| Formula | Case | Method | Remark | Result |
|---|---|---|---|---|
| OH-terminated amorphous HfO2 (6.7 OH nm⁻²) | O atom (in CO2; bonded to C, and to Hf of the surface) of reacted CO2 (turned into CHO3 (with OH from the slab, on Hf)), at a coverage of 0.84/nm² | r2SCAN ΔSCF on r2SCAN+rVV10 geometries | not checked against measurements; one small patch, and a learned potential made the glass; other products may be lower | EB(O 1s) − EB(O 1s, O bonded to C in CO2 gas) -5.18 eV; O 1s initial-state shift vs. C-bound O in CO2(g) -2.65 eV; O 1s BE shift due to final-state effects, referenced to O bound to C in CO2 vapor -2.53 eV |
| the gas-phase dissociative ionization e⁻ + c-C4H3F5 → C4H2F5⁺ (SMILES FC1[CH]C(F)(F)C1(F)F) (rearranged) + H + 2 e⁻ | parent molecule: 1,1,2,2,3-pentafluorocyclobutane | PBE0-D3(BJ)//ωB97X-D3(BJ) | - | thermochemical threshold at 0 K 12.28 eV |